Calculated properties

Crystal, Space group, Functional, Remark, Highest Γ-point phonon frequency [cm^-1]
AgRhTe2, R-3m, MACE-MPA-0 (machine-learned potential), without LO-TO splitting, 221
Cs2NaTa3O9, P-3m1, MACE-MPA-0+D3(BJ) (machine-learned potential), without LO-TO splitting, 835